Simulation summary

With LDA, we obtain for BaAlSiH in P3m1, #156 (+1% biaxial strain in (0001), no Poisson relaxation) a me* of 0.25 m_e.
With r2SCAN, we obtain for Cs2HgTe2 in Pbam, #55 (keeping the Cs2HgSe2 lattice) (remark: doubtful) a me* of 0.64 m_e.
Calculations on RbPbI2Br in P4/mmm, #123 with PBEsol yield a me* of 0.15 m_e.
With mBJ, we obtain for HZO in P4/mmm, #123 a me* of 1.18 m_e.
With RPBE, we obtain for ScGa2BP4 in Pm, #6 (remark: doubtful) a me* of 0.50 m_e.
Calculations on InAl3O6 in Cm, #8 with WC yield a me* of 0.34 m_e.
With PBE, we obtain for W2MoO9 in Cmmm, #65 (remark: doubtful: the gap is so narrow that the bands may be inverted) a me* of 0.23 m_e.
With PBEsol, we obtain for CsPbBrCl2 perovskite in P4/mmm, #123 (-3% biaxial strain in (100), no Poisson relaxation) a me* of 0.16 m_e.
Calculations on Ga2Al3BN6 in P3m1, #156 with optB88-vdW yield a me* of 0.30 m_e.
Calculations on Al8P7As in Cm, #8 with PBE+D3(BJ) (remark: doubtful) yield a me* of 0.22 m_e.
With WC, we obtain for MgZn3Se4 in P3m1, #156 a me* of 0.11 m_e.
Calculations on Sc2InN3 in P-3m1, #164 with LDA yield a me* of 0.51 m_e.